{"compound": "4H-Ag", "space_group": "P63/mmc", "system": "(0001) surface, 11.7 Å film", "method": "WC", "remark": "doubtful: the k-mesh, or the interpolation on it, may be too coarse", "work function Φ [eV]": 4.6, "measured": "Ag (Fm-3m): work function 4.74 eV"}